Computed values

SrAs2O4 (space group C2) by r²SCAN+rVV10 → hole effective mass m_h* at 15° to the [10−1] axis 1.2 m_e, hole eff. mass (b direction) 4.5 m_e
RbLiHgF4 (space group P2_1/m) by DFT-r2SCAN → hole eff. mass (b direction) 17 m_e, m_h at 3° to the (001) plane normal 36 m_e
Li14P2O3N6 (space group P-3) by DFT-r2SCAN → ab-plane hole mass 2.2 m_e
K2AuSb (space group Cmcm) by r²SCAN+rVV10 → m_h* (∥ c) 1.3 m_e, hole eff. mass (b direction) 1.6 m_e, a-axis hole effective mass 2.3 m_e
C14H9Cl2N3O3S (space group P-1) by r²SCAN+rVV10 → hole effective mass m_h* at 20° to the [110] axis 31 m_e
Na2MnGeSe4 (space group I-4) by r²SCAN+rVV10 → ab-plane hole mass 4.8 m_e, m_h* (∥ c) 2.8 m_e
NaYI4 (space group P2/m) by r²SCAN+rVV10 → hole eff. mass (b direction) 0.79 m_e, a-axis hole effective mass 1.4 m_e, m_h* (∥ c) 7.8 m_e
Ca(SCN)2 (space group C2/c) by DFT-r2SCAN → hole band mass in a direction inclined at 38° to [100] 0.77 m_e, hole eff. mass (b direction) 1.3 m_e, m_h at 38° to the (001) plane normal 13 m_e
C18H13Cl2N3OS (space group P-1) by r²SCAN+rVV10 → hole effective mass m_h* at 21° to the [101] axis 14 m_e
La3NSe3 (space group Pnma) by r²SCAN+rVV10 → m_h* (∥ c) 0.72 m_e, a-axis hole effective mass 1.8 m_e, hole eff. mass (b direction) 2.0 m_e
Na2BaCaBr6 (space group R3) by r²SCAN+rVV10 → ab-plane hole mass 11 m_e, m_h* (∥ c) 3.2 m_e
BaPt(CN)4·4H2O (space group C2/c) by r²SCAN+rVV10 → m_h* (∥ c) 0.13 m_e